With PBEsol+DMFT at 600 K with a fixed double counting, paramagnetic, we obtain for orthorhombic Sm2FeGe4 (Amm2) (remark: 4f levels left out; 4f moments left out) a DMFT-calculated electronic gap of the paramagnet of 0.0 eV, a DFT+DMFT mass enhancement factor of 1.65, a Sommerfeld coefficient γ per formula unit from DMFT of 24.4 mJ/(mol K²), an instantaneous on-site magnetic moment m_inst (DMFT) of 1.903 Bohr magnetons and a DMFT local moment m_loc on long timescales of 0.91 Bohr magnetons.